At the vdW-DF2 level, SrRuTeO₆ (P312) (under 5 GPa pressure) (remark: without LO-TO splitting) shows an ω_max(Γ) of 639 1/cm.
According to CHGNet 0.3.0 (machine-learned potential), K2CoF2Br2 (C2/m) (-1% biaxial strain in the (001) plane) (remark: without LO-TO splitting) has an ω_max(Γ) of 360 1/cm.